{"compound": "rock-salt SiC", "system": "under uniaxial strain of +2.4% in the [111] direction", "method": "DFT-PBE", "density of states within about 0.2 eV of the Fermi level [states/eV per atom]": 0.161, "mean Fermi velocity [10⁵ m/s]": 5.411, "uniaxial stress, positive in tension [GPa]": 14.93}
{"compound": "MoReS₄", "space_group": "P6̄m2", "method": "DFT (LDA)", "density of states within about 0.2 eV of the Fermi level [states/eV per atom]": 0.611, "largest spin moment on one atom [μB]": 0.000}
{"compound": "SnZrTe₄", "system": "isolated sheet, in-plane strain: +3%, biaxial", "method": "PBE+rVV10L", "density of states within about 0.2 eV of the Fermi level [states/eV per atom]": 0.406}
{"compound": "AuInSn3", "space_group": "Cc", "system": "-1% uniaxial strain along [001]", "method": "DFT-PBE", "density of states within about 0.2 eV of the Fermi level [states/eV per atom]": 0.406, "energy relative to the unstrained cell [meV/atom]": 0.433, "uniaxial stress, positive in tension [GPa]": -0.482}
{"compound": "WS2", "space_group": "P42/mnm", "method": "DFT-r2SCAN", "density of states within about 0.2 eV of the Fermi level [states/eV per atom]": 0.562}
{"compound": "ZrSi₂", "space_group": "Cmcm", "system": "-1% equibiaxial strain in (001)", "method": "DFT-r2SCAN", "density of states within about 0.2 eV of the Fermi level [states/eV per atom]": 0.184}
{"compound": "orthorhombic WP₂", "system": "+1% equibiaxial strain in (100)", "method": "DFT-PBE", "density of states within about 0.2 eV of the Fermi level [states/eV per atom]": 0.183, "energy relative to the unstrained cell [meV/atom]": 3.733, "mean in-plane stress, positive in tension [GPa]": 3.964}
{"compound": "InAlCO", "space_group": "P3m1", "system": "+2.4% equibiaxial strain in (0001), other strain components zero", "method": "PBE+D3", "remark": "doubtful: the average over energy may be far from the value at the Fermi level itself, and can even change the other way", "density of states within about 0.2 eV of the Fermi level [states/eV per atom]": 0.142}
{"compound": "Al₂Au", "space_group": "I4/mcm", "system": "at 9 GPa", "method": "DFT (LDA)", "density of states within about 0.2 eV of the Fermi level [states/eV per atom]": 0.339}
{"compound": "HfTi₄N₅", "space_group": "Immm", "system": "at 4 GPa", "method": "DFT-PBE", "density of states within about 0.2 eV of the Fermi level [states/eV per atom]": 0.410}
{"compound": "ZrTi5", "space_group": "P-6m2", "system": "+3% uniaxial strain along [11-20]", "method": "DFT-PBE", "density of states within about 0.2 eV of the Fermi level [states/eV per atom]": 1.090}
{"compound": "PdCo₂Ni", "space_group": "P2₁/m", "system": "+2% equibiaxial strain in (100), other strain components zero", "method": "DFT-PBEsol", "density of states within about 0.2 eV of the Fermi level [states/eV per atom]": 1.023, "spin polarisation near the Fermi level [%]": -69.25, "largest spin moment on one atom [μB]": 1.772, "energy relative to the unstrained cell [meV/atom]": 13.80, "mean in-plane stress, positive in tension [GPa]": 9.221}
{"compound": "NbMoAs₂", "space_group": "P6̄m2", "system": "shear strain of +2.4% between the [11̄00] and [112̄0] directions", "method": "PBE+SOC", "density of states within about 0.2 eV of the Fermi level [states/eV per atom]": 0.712}
{"compound": "BaPd₂PAs", "space_group": "P4/mmm", "system": "+1% equibiaxial strain in (001)", "method": "DFT-PBE", "remark": "doubtful", "density of states within about 0.2 eV of the Fermi level [states/eV per atom]": 0.370}
{"compound": "TiN", "system": "+0.75% equibiaxial strain in (110)", "method": "DFT-PBEsol", "density of states within about 0.2 eV of the Fermi level [states/eV per atom]": 0.426, "mean Fermi velocity [10⁵ m/s]": 7.005}
{"compound": "SrMgVO₄", "space_group": "I4mm", "system": "at 10 GPa", "method": "optB88-vdW", "density of states within about 0.2 eV of the Fermi level [states/eV per atom]": 0.303, "spin polarisation near the Fermi level [%]": 83.05, "largest spin moment on one atom [μB]": 0.744}
{"compound": "Ni2GaBi", "space_group": "Pmn21", "system": "-0.75% uniaxial strain along [001]", "method": "DFT-PBEsol", "density of states within about 0.2 eV of the Fermi level [states/eV per atom]": 0.612}
{"compound": "InSbTe₃", "system": "isolated sheet", "method": "BLYP", "remark": "doubtful", "density of states within about 0.2 eV of the Fermi level [states/eV per atom]": 0.073}
{"compound": "Ti₃CrCN₃", "space_group": "Cm", "method": "DFT-r2SCAN", "density of states within about 0.2 eV of the Fermi level [states/eV per atom]": 0.296, "spin polarisation near the Fermi level [%]": -35.55, "largest spin moment on one atom [μB]": 2.076}
{"compound": "FePt₂Ni", "space_group": "P4/mmm", "method": "TPSS", "density of states within about 0.2 eV of the Fermi level [states/eV per atom]": 0.686, "mean Fermi velocity [10⁵ m/s]": 3.990, "spin polarisation near the Fermi level [%]": -53.71, "largest spin moment on one atom [μB]": 3.365}
{"compound": "TiMoCSi", "space_group": "R3m", "system": "shear strain of +3.6% between the [112̄0] and [11̄00] directions", "method": "DFT-r2SCAN", "density of states within about 0.2 eV of the Fermi level [states/eV per atom]": 0.724, "mean Fermi velocity [10⁵ m/s]": 3.518, "energy relative to the unstrained cell [meV/atom]": 3.325, "shear stress [GPa]": 2.338}
{"compound": "A15 V₃Ge", "method": "revTPSS", "density of states within about 0.2 eV of the Fermi level [states/eV per atom]": 1.421}
{"compound": "SiSn", "space_group": "R3m", "method": "DFT-r2SCAN", "density of states within about 0.2 eV of the Fermi level [states/eV per atom]": 0.116}
{"compound": "K₂OsCl₅Br", "space_group": "I4mm", "system": "-3% equibiaxial strain in (001)", "method": "DFT-PBE", "density of states within about 0.2 eV of the Fermi level [states/eV per atom]": 0.586, "spin polarisation near the Fermi level [%]": -99.94, "largest spin moment on one atom [μB]": 1.451, "energy relative to the unstrained cell [meV/atom]": 3.694, "mean in-plane stress, positive in tension [GPa]": -0.709}